Relaxed structures from a DFT study of these cases:
- a 2-atom In cluster on bare Si(100), with buckled dimers (p(2×2))
- a single In adatom on bare Si(100), with buckled dimers (p(2×2))
- a 3-atom In cluster on bare Si(100), with buckled dimers (p(2×2))
- a 4-atom In cluster on bare Si(100), with buckled dimers (p(2×2))
- a 5-atom In cluster on bare Si(100), with buckled dimers (p(2×2))
- a 6-atom In cluster on bare Si(100), with buckled dimers (p(2×2))

They can include metastable forms and reference structures, such as a clean host or a free molecule. Learned potentials proposed many of the starting structures, and made any amorphous part.

A slab (H16In3Si56), relaxed in PBEsol with the first 32 atoms held:
75
Lattice="10.8715 0 0 0 10.8715 0 0 0 27.7" pbc="T T F"
H 0.814 0.798 2.007
H 6.227 0.815 2
H 1.92 1.904 2.007
H 7.338 1.927 2
H 3.515 3.532 2.007
H 8.969 3.509 2
H 4.622 4.638 2.007
H 10.08 4.621 2
H 6.25 6.233 2.007
H 0.791 6.251 2
H 7.356 7.34 2.007
H 1.903 7.362 2
H 3.533 8.945 2
H 8.951 8.968 2.007
H 4.644 10.056 2
H 10.057 10.074 2.007
Si 0 0 2.928
Si 5.436 0 2.928
Si 2.718 2.718 2.928
Si 8.154 2.718 2.928
Si 0 5.436 2.928
Si 5.436 5.436 2.928
Si 2.718 8.154 2.928
Si 8.154 8.154 2.928
Si 4.077 1.359 4.287
Si 9.513 1.359 4.287
Si 1.359 4.077 4.287
Si 6.795 4.077 4.287
Si 4.077 6.795 4.287
Si 9.513 6.795 4.287
Si 1.359 9.513 4.287
Si 6.795 9.513 4.287
Si 5.449 2.687 5.637
Si 10.858 2.748 5.64
Si 8.173 5.437 5.642
Si 2.688 5.453 5.64
Si 0.026 8.112 5.639
Si 5.408 8.188 5.646
Si 2.751 10.859 5.644
Si 8.145 10.868 5.636
Si 1.377 1.374 6.924
Si 4.046 4.05 6.916
Si 6.818 6.843 6.929
Si 9.511 9.472 6.928
Si 6.781 1.322 7.037
Si 9.541 4.116 7.054
Si 1.354 6.78 7.083
Si 4.072 9.524 7.089
Si 5.412 5.462 8.157
Si 0.06 10.816 8.182
Si 2.686 2.749 8.307
Si 8.173 2.696 8.336
Si 8.145 8.163 8.322
Si 10.855 5.472 8.519
Si 2.689 8.172 8.457
Si 5.452 10.858 8.494
Si 9.598 1.267 9.538
Si 6.719 4.098 9.508
Si 4.136 6.729 9.637
Si 4.052 1.442 9.748
Si 1.386 4.035 9.804
Si 9.506 6.957 9.804
Si 1.153 9.426 9.77
Si 6.891 9.495 9.818
Si 1.968 0.62 10.419
Si 7.607 5.915 10.728
Si 4.957 3.295 10.878
Si 3.242 4.973 10.926
Si 5.931 7.617 10.876
Si 8.796 10.364 10.923
Si 0.356 2.248 10.985
Si 10.425 8.585 11.305
In 8.911 1.718 12.369
In 7.029 3.932 12.503
In 4.843 6.092 12.863

A slab (H16In3Si56), relaxed in rev-vdW-DF2 with the first 32 atoms held:
75
Lattice="10.8715 0 0 0 10.8715 0 0 0 27.7" pbc="T T F"
H 0.814 0.798 2.007
H 6.227 0.815 2
H 1.92 1.904 2.007
H 7.338 1.927 2
H 3.515 3.532 2.007
H 8.969 3.509 2
H 4.622 4.638 2.007
H 10.08 4.621 2
H 6.25 6.233 2.007
H 0.791 6.251 2
H 7.356 7.34 2.007
H 1.903 7.362 2
H 3.533 8.945 2
H 8.951 8.968 2.007
H 4.644 10.056 2
H 10.057 10.074 2.007
Si 0 0 2.928
Si 5.436 0 2.928
Si 2.718 2.718 2.928
Si 8.154 2.718 2.928
Si 0 5.436 2.928
Si 5.436 5.436 2.928
Si 2.718 8.154 2.928
Si 8.154 8.154 2.928
Si 4.077 1.359 4.287
Si 9.513 1.359 4.287
Si 1.359 4.077 4.287
Si 6.795 4.077 4.287
Si 4.077 6.795 4.287
Si 9.513 6.795 4.287
Si 1.359 9.513 4.287
Si 6.795 9.513 4.287
Si 5.452 2.686 5.649
Si 8.145 0 5.651
Si 10.856 2.747 5.653
Si 8.174 5.433 5.656
Si 2.688 5.452 5.653
Si 0.026 8.114 5.651
Si 5.41 8.188 5.657
Si 2.749 10.859 5.656
Si 1.373 1.37 6.945
Si 4.048 4.048 6.935
Si 6.816 6.84 6.95
Si 9.513 9.476 6.948
Si 6.787 1.331 7.069
Si 9.534 4.107 7.084
Si 1.353 6.782 7.106
Si 4.074 9.526 7.111
Si 5.415 5.454 8.189
Si 0.05 10.824 8.223
Si 2.683 2.745 8.335
Si 8.151 8.162 8.348
Si 8.168 2.702 8.404
Si 10.85 5.466 8.55
Si 2.695 8.171 8.49
Si 5.454 10.864 8.528
Si 9.598 1.263 9.611
Si 6.714 4.117 9.587
Si 4.136 6.722 9.681
Si 4.06 1.45 9.804
Si 1.387 4.036 9.844
Si 9.5 6.948 9.848
Si 1.169 9.437 9.814
Si 6.894 9.497 9.854
Si 2.001 0.611 10.543
Si 7.612 5.919 10.834
Si 5.921 7.629 10.931
Si 4.957 3.3 10.967
Si 3.223 4.988 11.002
Si 8.791 10.354 10.996
Si 0.363 2.252 11.054
Si 10.451 8.559 11.367
In 8.91 1.686 12.531
In 7.022 3.956 12.667
In 4.754 6.191 13.016

A slab (H16In3Si56, net moment 1 μB), relaxed in PBEsol with the first 32 atoms held:
75
Lattice="10.8715 0 0 0 10.8715 0 0 0 27.7" pbc="T T F"
H 0.814 0.798 2.007
H 6.227 0.815 2
H 1.92 1.904 2.007
H 7.338 1.927 2
H 3.515 3.532 2.007
H 8.969 3.509 2
H 4.622 4.638 2.007
H 10.08 4.621 2
H 6.25 6.233 2.007
H 0.791 6.251 2
H 7.356 7.34 2.007
H 1.903 7.362 2
H 3.533 8.945 2
H 8.951 8.968 2.007
H 4.644 10.056 2
H 10.057 10.074 2.007
Si 0 0 2.928
Si 5.436 0 2.928
Si 2.718 2.718 2.928
Si 8.154 2.718 2.928
Si 0 5.436 2.928
Si 5.436 5.436 2.928
Si 2.718 8.154 2.928
Si 8.154 8.154 2.928
Si 4.077 1.359 4.287
Si 9.513 1.359 4.287
Si 1.359 4.077 4.287
Si 6.795 4.077 4.287
Si 4.077 6.795 4.287
Si 9.513 6.795 4.287
Si 1.359 9.513 4.287
Si 6.795 9.513 4.287
Si 8.146 0.001 5.641
Si 5.458 2.683 5.636
Si 10.848 2.754 5.643
Si 8.165 5.434 5.642
Si 2.684 5.452 5.637
Si 0.028 8.11 5.638
Si 5.404 8.198 5.639
Si 2.749 10.862 5.643
Si 1.373 1.379 6.916
Si 4.061 4.061 6.901
Si 6.807 6.85 6.917
Si 9.507 9.466 6.922
Si 6.795 1.335 7.056
Si 9.515 4.104 7.068
Si 1.352 6.771 7.085
Si 4.079 9.534 7.089
Si 5.413 5.465 8.15
Si 0.048 10.826 8.174
Si 2.723 2.726 8.295
Si 8.165 8.139 8.316
Si 8.158 2.707 8.405
Si 2.685 8.181 8.443
Si 10.826 5.471 8.514
Si 5.47 10.86 8.503
Si 9.597 1.243 9.571
Si 6.708 4.16 9.563
Si 4.162 6.802 9.661
Si 1.152 9.431 9.748
Si 4.098 1.454 9.777
Si 1.308 3.97 9.774
Si 9.484 6.932 9.83
Si 6.926 9.496 9.804
Si 2.026 0.591 10.406
Si 3.375 4.781 10.443
Si 6.023 7.585 10.828
Si 7.647 5.871 10.904
Si 8.83 10.322 10.928
Si 0.398 2.164 11
Si 5.044 3.25 11.011
Si 10.451 8.556 11.291
In 9.183 1.426 12.673
In 7.079 3.997 12.729
In 8.22 2.755 15.1

A slab (H16In3Si56, net moment 1 μB), relaxed in rev-vdW-DF2 with the first 32 atoms held:
75
Lattice="10.8715 0 0 0 10.8715 0 0 0 27.7" pbc="T T F"
H 0.814 0.798 2.007
H 6.227 0.815 2
H 1.92 1.904 2.007
H 7.338 1.927 2
H 3.515 3.532 2.007
H 8.969 3.509 2
H 4.622 4.638 2.007
H 10.08 4.621 2
H 6.25 6.233 2.007
H 0.791 6.251 2
H 7.356 7.34 2.007
H 1.903 7.362 2
H 3.533 8.945 2
H 8.951 8.968 2.007
H 4.644 10.056 2
H 10.057 10.074 2.007
Si 0 0 2.928
Si 5.436 0 2.928
Si 2.718 2.718 2.928
Si 8.154 2.718 2.928
Si 0 5.436 2.928
Si 5.436 5.436 2.928
Si 2.718 8.154 2.928
Si 8.154 8.154 2.928
Si 4.077 1.359 4.287
Si 9.513 1.359 4.287
Si 1.359 4.077 4.287
Si 6.795 4.077 4.287
Si 4.077 6.795 4.287
Si 9.513 6.795 4.287
Si 1.359 9.513 4.287
Si 6.795 9.513 4.287
Si 8.145 0.003 5.655
Si 5.459 2.683 5.651
Si 10.848 2.753 5.657
Si 8.166 5.432 5.657
Si 2.686 5.45 5.65
Si 0.027 8.111 5.652
Si 5.407 8.197 5.652
Si 2.749 10.862 5.656
Si 1.37 1.374 6.941
Si 4.063 4.063 6.926
Si 6.806 6.848 6.942
Si 9.509 9.468 6.944
Si 6.799 1.339 7.086
Si 9.512 4.098 7.097
Si 1.353 6.771 7.109
Si 4.081 9.533 7.112
Si 5.422 5.456 8.19
Si 0.038 10.832 8.214
Si 2.723 2.724 8.324
Si 8.168 8.14 8.347
Si 8.158 2.706 8.461
Si 2.691 8.176 8.481
Si 5.472 10.859 8.541
Si 10.826 5.467 8.55
Si 9.596 1.235 9.643
Si 6.71 4.168 9.636
Si 4.17 6.797 9.713
Si 4.096 1.452 9.828
Si 1.315 3.972 9.825
Si 1.161 9.436 9.792
Si 9.482 6.929 9.876
Si 6.924 9.489 9.855
Si 2.041 0.581 10.522
Si 3.363 4.798 10.56
Si 6.004 7.602 10.932
Si 7.649 5.874 10.989
Si 8.816 10.325 11.015
Si 0.397 2.171 11.078
Si 5.046 3.243 11.089
Si 10.47 8.538 11.358
In 9.17 1.414 12.831
In 7.074 4.028 12.903
In 8.237 2.775 15.325

A slab (H16In4Si56), relaxed in r2SCAN+rVV10 with the first 32 atoms held:
76
Lattice="10.8715 0 0 0 10.8715 0 0 0 27.7" pbc="T T F"
H 0.814 0.798 2.007
H 6.227 0.815 2
H 1.92 1.904 2.007
H 7.338 1.927 2
H 3.515 3.532 2.007
H 8.969 3.509 2
H 4.622 4.638 2.007
H 10.08 4.621 2
H 6.25 6.233 2.007
H 0.791 6.251 2
H 7.356 7.34 2.007
H 1.903 7.362 2
H 3.533 8.945 2
H 8.951 8.968 2.007
H 4.644 10.056 2
H 10.057 10.074 2.007
Si 0 0 2.928
Si 5.436 0 2.928
Si 2.718 2.718 2.928
Si 8.154 2.718 2.928
Si 0 5.436 2.928
Si 5.436 5.436 2.928
Si 2.718 8.154 2.928
Si 8.154 8.154 2.928
Si 4.077 1.359 4.287
Si 9.513 1.359 4.287
Si 1.359 4.077 4.287
Si 6.795 4.077 4.287
Si 4.077 6.795 4.287
Si 9.513 6.795 4.287
Si 1.359 9.513 4.287
Si 6.795 9.513 4.287
Si 5.45 2.704 5.65
Si 10.828 2.754 5.638
Si 0.048 8.104 5.643
Si 2.744 10.854 5.639
Si 8.145 0.008 5.651
Si 8.161 5.423 5.656
Si 2.707 5.462 5.654
Si 5.408 8.178 5.651
Si 1.345 1.367 6.883
Si 4.078 4.089 6.946
Si 6.781 6.805 6.945
Si 9.549 9.488 6.905
Si 6.787 1.354 7.066
Si 9.501 4.09 7.09
Si 1.384 6.787 7.11
Si 4.065 9.509 7.087
Si 2.654 2.752 8.223
Si 8.184 8.145 8.241
Si 0.078 10.812 8.202
Si 5.434 5.444 8.313
Si 5.42 0.013 8.47
Si 8.158 2.689 8.471
Si 10.863 5.441 8.498
Si 2.712 8.18 8.532
Si 9.62 1.217 9.596
Si 3.939 1.451 9.647
Si 6.893 9.463 9.67
Si 1.305 3.944 9.783
Si 6.711 4.052 9.796
Si 4.17 6.812 9.824
Si 9.583 6.973 9.77
Si 1.245 9.55 9.799
Si 7.59 6.086 10.53
Si 3.338 4.769 10.567
Si 8.78 10.282 10.937
Si 2.187 0.523 10.986
Si 0.376 2.153 11.054
Si 4.925 3.125 11.053
Si 5.982 7.726 11.062
Si 10.496 8.594 11.249
In 8.864 1.754 12.518
In 6.631 9.835 12.714
In 4.1 0.969 12.766
In 6.383 1.484 14.457

A slab (H16In4Si56), relaxed in r2SCAN+rVV10 with the first 32 atoms held:
76
Lattice="10.8715 0 0 0 10.8715 0 0 0 27.7" pbc="T T F"
H 0.814 0.798 2.007
H 6.227 0.815 2
H 1.92 1.904 2.007
H 7.338 1.927 2
H 3.515 3.532 2.007
H 8.969 3.509 2
H 4.622 4.638 2.007
H 10.08 4.621 2
H 6.25 6.233 2.007
H 0.791 6.251 2
H 7.356 7.34 2.007
H 1.903 7.362 2
H 3.533 8.945 2
H 8.951 8.968 2.007
H 4.644 10.056 2
H 10.057 10.074 2.007
Si 0 0 2.928
Si 5.436 0 2.928
Si 2.718 2.718 2.928
Si 8.154 2.718 2.928
Si 0 5.436 2.928
Si 5.436 5.436 2.928
Si 2.718 8.154 2.928
Si 8.154 8.154 2.928
Si 4.077 1.359 4.287
Si 9.513 1.359 4.287
Si 1.359 4.077 4.287
Si 6.795 4.077 4.287
Si 4.077 6.795 4.287
Si 9.513 6.795 4.287
Si 1.359 9.513 4.287
Si 6.795 9.513 4.287
Si 5.468 2.677 5.646
Si 10.84 2.76 5.644
Si 2.696 5.439 5.643
Si 8.188 5.418 5.638
Si 0.018 8.126 5.647
Si 5.42 8.192 5.639
Si 2.727 10.867 5.642
Si 8.124 0.016 5.651
Si 1.353 1.391 6.922
Si 4.058 4.027 6.913
Si 6.822 6.818 6.901
Si 9.496 9.499 6.93
Si 6.803 1.351 7.109
Si 9.508 4.091 7.097
Si 1.342 6.765 7.072
Si 4.09 9.546 7.063
Si 5.461 5.407 8.13
Si 10.816 0.051 8.207
Si 2.715 2.699 8.295
Si 8.185 8.126 8.303
Si 2.715 8.166 8.389
Si 5.419 0.021 8.525
Si 8.161 2.721 8.5
Si 0.013 5.408 8.527
Si 4.198 6.74 9.536
Si 1.285 9.618 9.577
Si 6.705 4.187 9.671
Si 3.983 1.421 9.829
Si 9.701 1.443 9.804
Si 1.372 3.91 9.781
Si 9.496 6.859 9.824
Si 6.833 9.429 9.777
Si 8.883 10.274 10.52
Si 3.245 4.951 10.764
Si 5.925 7.576 10.928
Si 2.105 0.521 10.965
Si 4.926 3.283 10.963
Si 7.645 5.914 10.959
Si 10.515 8.641 11.019
Si 0.462 2.309 11.31
In 1.927 9.192 12.451
In 3.829 6.99 12.558
In 6.202 4.937 13.008
In 3.423 3.754 13.468

A slab (H16In4Si56), relaxed in r2SCAN+rVV10 with the first 32 atoms held:
76
Lattice="10.8715 0 0 0 10.8715 0 0 0 27.7" pbc="T T F"
H 0.814 0.798 2.007
H 6.227 0.815 2
H 1.92 1.904 2.007
H 7.338 1.927 2
H 3.515 3.532 2.007
H 8.969 3.509 2
H 4.622 4.638 2.007
H 10.08 4.621 2
H 6.25 6.233 2.007
H 0.791 6.251 2
H 7.356 7.34 2.007
H 1.903 7.362 2
H 3.533 8.945 2
H 8.951 8.968 2.007
H 4.644 10.056 2
H 10.057 10.074 2.007
Si 0 0 2.928
Si 5.436 0 2.928
Si 2.718 2.718 2.928
Si 8.154 2.718 2.928
Si 0 5.436 2.928
Si 5.436 5.436 2.928
Si 2.718 8.154 2.928
Si 8.154 8.154 2.928
Si 4.077 1.359 4.287
Si 9.513 1.359 4.287
Si 1.359 4.077 4.287
Si 6.795 4.077 4.287
Si 4.077 6.795 4.287
Si 9.513 6.795 4.287
Si 1.359 9.513 4.287
Si 6.795 9.513 4.287
Si 8.135 0.033 5.646
Si 5.473 2.69 5.641
Si 10.837 2.734 5.639
Si 8.156 5.428 5.644
Si 2.714 5.46 5.645
Si 0.031 8.134 5.643
Si 5.395 8.184 5.646
Si 2.736 10.835 5.643
Si 1.332 1.328 6.906
Si 4.12 4.091 6.915
Si 6.753 6.791 6.932
Si 9.52 9.523 6.914
Si 6.796 1.357 7.1
Si 9.489 4.071 7.059
Si 1.395 6.819 7.077
Si 4.065 9.51 7.104
Si 2.742 2.682 8.136
Si 8.107 8.206 8.195
Si 5.435 5.438 8.311
Si 0.019 10.823 8.291
Si 10.867 5.447 8.391
Si 8.135 2.74 8.505
Si 2.746 8.141 8.548
Si 5.434 10.868 8.495
Si 1.454 3.996 9.539
Si 9.429 6.893 9.574
Si 9.582 1.323 9.75
Si 3.981 1.455 9.679
Si 6.782 4.203 9.82
Si 4.241 6.778 9.823
Si 6.725 9.335 9.784
Si 1.314 9.569 9.827
Si 8.761 10.15 10.518
Si 3.209 4.898 10.842
Si 0.571 2.223 10.864
Si 4.92 3.234 10.895
Si 2.244 0.535 11.023
Si 7.645 6.091 10.962
Si 10.412 8.528 11.024
Si 5.859 7.734 11.309
In 9.835 6.237 12.443
In 1.176 4.353 12.539
In 3.594 2.341 13.013
In 0.912 1.083 13.565

A slab (H16In4Si56), relaxed in r2SCAN+rVV10 with the first 32 atoms held:
76
Lattice="10.8715 0 0 0 10.8715 0 0 0 27.7" pbc="T T F"
H 0.814 0.798 2.007
H 6.227 0.815 2
H 1.92 1.904 2.007
H 7.338 1.927 2
H 3.515 3.532 2.007
H 8.969 3.509 2
H 4.622 4.638 2.007
H 10.08 4.621 2
H 6.25 6.233 2.007
H 0.791 6.251 2
H 7.356 7.34 2.007
H 1.903 7.362 2
H 3.533 8.945 2
H 8.951 8.968 2.007
H 4.644 10.056 2
H 10.057 10.074 2.007
Si 0 0 2.928
Si 5.436 0 2.928
Si 2.718 2.718 2.928
Si 8.154 2.718 2.928
Si 0 5.436 2.928
Si 5.436 5.436 2.928
Si 2.718 8.154 2.928
Si 8.154 8.154 2.928
Si 4.077 1.359 4.287
Si 9.513 1.359 4.287
Si 1.359 4.077 4.287
Si 6.795 4.077 4.287
Si 4.077 6.795 4.287
Si 9.513 6.795 4.287
Si 1.359 9.513 4.287
Si 6.795 9.513 4.287
Si 8.145 0.016 5.639
Si 5.446 2.715 5.644
Si 10.833 2.75 5.641
Si 2.692 5.471 5.644
Si 0.045 8.112 5.641
Si 5.414 8.167 5.649
Si 2.737 10.847 5.641
Si 8.174 5.412 5.65
Si 1.341 1.359 6.899
Si 4.072 4.111 6.934
Si 6.794 6.785 6.938
Si 9.534 9.493 6.901
Si 6.798 1.371 7.045
Si 9.518 4.092 7.102
Si 1.374 6.791 7.115
Si 4.056 9.487 7.078
Si 2.648 2.774 8.196
Si 8.223 8.099 8.22
Si 0.064 10.796 8.217
Si 5.436 5.448 8.293
Si 5.429 0.008 8.402
Si 8.148 2.704 8.47
Si 10.866 5.455 8.522
Si 2.719 8.155 8.543
Si 9.634 1.246 9.627
Si 3.967 1.46 9.576
Si 6.908 9.459 9.588
Si 1.406 4.006 9.772
Si 6.71 4.109 9.758
Si 4.168 6.739 9.824
Si 9.524 6.948 9.796
Si 1.216 9.508 9.809
Si 2.17 0.525 10.879
Si 3.275 4.852 10.929
Si 7.683 5.95 10.868
Si 6.036 7.693 10.944
Si 8.786 10.238 10.871
Si 0.456 2.227 11.007
Si 4.94 3.11 10.993
Si 10.485 8.547 11.284
In 8.958 2.247 12.296
In 4.278 0.607 12.423
In 6.708 9.804 12.533
In 6.223 2.644 13.612

A slab (H16In4Si56), relaxed in r2SCAN+rVV10 with the first 32 atoms held:
76
Lattice="10.8715 0 0 0 10.8715 0 0 0 27.7" pbc="T T F"
H 0.814 0.798 2.007
H 6.227 0.815 2
H 1.92 1.904 2.007
H 7.338 1.927 2
H 3.515 3.532 2.007
H 8.969 3.509 2
H 4.622 4.638 2.007
H 10.08 4.621 2
H 6.25 6.233 2.007
H 0.791 6.251 2
H 7.356 7.34 2.007
H 1.903 7.362 2
H 3.533 8.945 2
H 8.951 8.968 2.007
H 4.644 10.056 2
H 10.057 10.074 2.007
Si 0 0 2.928
Si 5.436 0 2.928
Si 2.718 2.718 2.928
Si 8.154 2.718 2.928
Si 0 5.436 2.928
Si 5.436 5.436 2.928
Si 2.718 8.154 2.928
Si 8.154 8.154 2.928
Si 4.077 1.359 4.287
Si 9.513 1.359 4.287
Si 1.359 4.077 4.287
Si 6.795 4.077 4.287
Si 4.077 6.795 4.287
Si 9.513 6.795 4.287
Si 1.359 9.513 4.287
Si 6.795 9.513 4.287
Si 5.474 2.688 5.642
Si 10.832 2.757 5.646
Si 2.7 5.45 5.644
Si 2.728 10.862 5.643
Si 8.14 0.013 5.652
Si 8.172 5.417 5.654
Si 0.035 8.115 5.65
Si 5.41 8.186 5.65
Si 1.343 1.378 6.911
Si 4.089 4.069 6.905
Si 6.792 6.804 6.926
Si 9.526 9.494 6.922
Si 6.816 1.366 7.088
Si 9.5 4.083 7.105
Si 1.364 6.769 7.093
Si 4.062 9.527 7.075
Si 10.846 0.035 8.23
Si 2.72 2.726 8.244
Si 5.442 5.418 8.238
Si 8.186 8.125 8.255
Si 5.42 0.022 8.465
Si 8.155 2.72 8.53
Si 0.018 5.411 8.518
Si 2.716 8.151 8.479
Si 6.859 9.445 9.647
Si 4.161 6.753 9.742
Si 1.269 9.569 9.711
Si 9.639 1.33 9.768
Si 4.093 1.507 9.773
Si 1.355 3.916 9.789
Si 6.64 4.094 9.755
Si 9.46 6.846 9.783
Si 2.029 0.738 10.514
Si 3.424 4.682 10.525
Si 7.614 5.905 10.896
Si 10.348 8.701 10.949
Si 8.625 10.408 10.925
Si 5.944 7.687 10.958
Si 0.411 2.269 11.236
Si 5.038 3.128 11.239
In 6.075 10.335 12.392
In 7.286 6.953 13.266
In 9.392 9.274 13.341
In 7.723 8.636 15.675

A slab (H16In4Si56), relaxed in r2SCAN+rVV10 with the first 32 atoms held:
76
Lattice="10.8715 0 0 0 10.8715 0 0 0 27.7" pbc="T T F"
H 0.814 0.798 2.007
H 6.227 0.815 2
H 1.92 1.904 2.007
H 7.338 1.927 2
H 3.515 3.532 2.007
H 8.969 3.509 2
H 4.622 4.638 2.007
H 10.08 4.621 2
H 6.25 6.233 2.007
H 0.791 6.251 2
H 7.356 7.34 2.007
H 1.903 7.362 2
H 3.533 8.945 2
H 8.951 8.968 2.007
H 4.644 10.056 2
H 10.057 10.074 2.007
Si 0 0 2.928
Si 5.436 0 2.928
Si 2.718 2.718 2.928
Si 8.154 2.718 2.928
Si 0 5.436 2.928
Si 5.436 5.436 2.928
Si 2.718 8.154 2.928
Si 8.154 8.154 2.928
Si 4.077 1.359 4.287
Si 9.513 1.359 4.287
Si 1.359 4.077 4.287
Si 6.795 4.077 4.287
Si 4.077 6.795 4.287
Si 9.513 6.795 4.287
Si 1.359 9.513 4.287
Si 6.795 9.513 4.287
Si 8.124 0.019 5.644
Si 5.474 2.678 5.644
Si 10.834 2.762 5.642
Si 2.71 5.437 5.646
Si 8.167 5.42 5.642
Si 0.035 8.125 5.64
Si 5.411 8.191 5.646
Si 2.733 10.856 5.643
Si 1.345 1.38 6.901
Si 4.093 4.044 6.924
Si 6.795 6.805 6.92
Si 9.514 9.507 6.899
Si 6.793 1.345 7.107
Si 9.492 4.092 7.095
Si 1.377 6.781 7.073
Si 4.079 9.533 7.086
Si 10.838 0.035 8.194
Si 2.746 2.667 8.248
Si 5.433 5.437 8.242
Si 8.163 8.163 8.241
Si 5.424 0.001 8.531
Si 8.141 2.728 8.503
Si 0.001 5.45 8.483
Si 2.729 8.147 8.458
Si 1.269 9.607 9.607
Si 9.578 1.296 9.731
Si 1.411 3.978 9.702
Si 6.834 9.373 9.728
Si 4.023 1.457 9.821
Si 6.644 4.078 9.775
Si 4.218 6.807 9.769
Si 9.504 6.913 9.786
Si 3.458 4.733 10.505
Si 7.424 6.147 10.516
Si 8.607 10.358 10.903
Si 2.207 0.42 10.962
Si 0.524 2.21 10.96
Si 10.44 8.729 10.992
Si 4.999 3.135 11.213
Si 5.878 7.751 11.185
In 0.778 10.164 12.958
In 8.538 0.22 13.408
In 10.762 2.34 13.513
In 10.339 0.473 15.69

A slab (H16In4Si56), relaxed in r2SCAN+rVV10 with the first 32 atoms held:
76
Lattice="10.8715 0 0 0 10.8715 0 0 0 27.7" pbc="T T F"
H 0.814 0.798 2.007
H 6.227 0.815 2
H 1.92 1.904 2.007
H 7.338 1.927 2
H 3.515 3.532 2.007
H 8.969 3.509 2
H 4.622 4.638 2.007
H 10.08 4.621 2
H 6.25 6.233 2.007
H 0.791 6.251 2
H 7.356 7.34 2.007
H 1.903 7.362 2
H 3.533 8.945 2
H 8.951 8.968 2.007
H 4.644 10.056 2
H 10.057 10.074 2.007
Si 0 0 2.928
Si 5.436 0 2.928
Si 2.718 2.718 2.928
Si 8.154 2.718 2.928
Si 0 5.436 2.928
Si 5.436 5.436 2.928
Si 2.718 8.154 2.928
Si 8.154 8.154 2.928
Si 4.077 1.359 4.287
Si 9.513 1.359 4.287
Si 1.359 4.077 4.287
Si 6.795 4.077 4.287
Si 4.077 6.795 4.287
Si 9.513 6.795 4.287
Si 1.359 9.513 4.287
Si 6.795 9.513 4.287
Si 8.138 0.014 5.645
Si 5.474 2.686 5.638
Si 10.832 2.757 5.642
Si 8.173 5.416 5.645
Si 2.701 5.45 5.638
Si 0.033 8.118 5.644
Si 5.411 8.185 5.646
Si 2.728 10.861 5.638
Si 1.342 1.375 6.906
Si 4.09 4.069 6.902
Si 6.794 6.802 6.92
Si 9.523 9.497 6.918
Si 6.814 1.363 7.087
Si 9.498 4.083 7.102
Si 1.365 6.773 7.086
Si 4.062 9.528 7.074
Si 10.843 0.03 8.225
Si 2.722 2.72 8.229
Si 5.447 5.42 8.227
Si 8.185 8.125 8.249
Si 5.421 0.019 8.462
Si 8.154 2.72 8.523
Si 0.014 5.419 8.503
Si 2.716 8.152 8.471
Si 6.644 4.104 9.749
Si 4.169 6.75 9.73
Si 6.862 9.436 9.65
Si 1.267 9.574 9.706
Si 9.639 1.324 9.764
Si 4.088 1.51 9.761
Si 1.361 3.914 9.771
Si 9.46 6.851 9.772
Si 2.022 0.747 10.5
Si 3.427 4.682 10.512
Si 7.623 5.907 10.886
Si 10.35 8.699 10.938
Si 8.625 10.406 10.911
Si 5.942 7.677 10.956
Si 0.413 2.274 11.208
Si 5.035 3.135 11.211
In 6.073 10.317 12.418
In 7.257 6.942 13.261
In 9.365 9.264 13.318
In 7.793 8.541 15.698

A slab (H16In4Si56), relaxed in r2SCAN+rVV10 with the first 32 atoms held:
76
Lattice="10.8715 0 0 0 10.8715 0 0 0 27.7" pbc="T T F"
H 0.814 0.798 2.007
H 6.227 0.815 2
H 1.92 1.904 2.007
H 7.338 1.927 2
H 3.515 3.532 2.007
H 8.969 3.509 2
H 4.622 4.638 2.007
H 10.08 4.621 2
H 6.25 6.233 2.007
H 0.791 6.251 2
H 7.356 7.34 2.007
H 1.903 7.362 2
H 3.533 8.945 2
H 8.951 8.968 2.007
H 4.644 10.056 2
H 10.057 10.074 2.007
Si 0 0 2.928
Si 5.436 0 2.928
Si 2.718 2.718 2.928
Si 8.154 2.718 2.928
Si 0 5.436 2.928
Si 5.436 5.436 2.928
Si 2.718 8.154 2.928
Si 8.154 8.154 2.928
Si 4.077 1.359 4.287
Si 9.513 1.359 4.287
Si 1.359 4.077 4.287
Si 6.795 4.077 4.287
Si 4.077 6.795 4.287
Si 9.513 6.795 4.287
Si 1.359 9.513 4.287
Si 6.795 9.513 4.287
Si 8.135 0.02 5.647
Si 5.476 2.679 5.642
Si 10.834 2.75 5.639
Si 2.708 5.447 5.638
Si 8.17 5.423 5.647
Si 0.025 8.122 5.646
Si 5.404 8.19 5.645
Si 2.735 10.858 5.639
Si 1.346 1.369 6.903
Si 4.094 4.061 6.906
Si 6.787 6.812 6.92
Si 9.514 9.504 6.922
Si 6.809 1.355 7.101
Si 9.493 4.074 7.088
Si 1.373 6.78 7.074
Si 4.071 9.535 7.087
Si 10.86 0.017 8.229
Si 2.715 2.718 8.231
Si 5.463 5.406 8.225
Si 8.126 8.181 8.256
Si 5.42 0.02 8.502
Si 8.154 2.716 8.523
Si 0.015 5.417 8.466
Si 2.719 8.155 8.471
Si 4.167 6.734 9.707
Si 9.448 6.868 9.662
Si 1.268 9.558 9.73
Si 9.66 1.331 9.751
Si 4.076 1.523 9.772
Si 1.349 3.927 9.765
Si 6.665 4.108 9.762
Si 6.845 9.461 9.77
Si 2.009 0.754 10.512
Si 3.415 4.688 10.504
Si 7.673 5.901 10.91
Si 5.954 7.616 10.934
Si 8.678 10.403 10.895
Si 10.364 8.639 10.958
Si 0.402 2.298 11.212
Si 5.024 3.161 11.213
In 10.206 6.017 12.468
In 6.959 7.055 13.301
In 9.084 9.374 13.27
In 8.404 7.876 15.724
